DFT results

Compound & Space group & Method & Remark & net magnetic moment μ [μ_B/atom] \\
\hline
terbium copper silicide TbCuSi$_2$ & Cmcm & DFT (r2SCAN) & 4f moments left out & 0.0 \\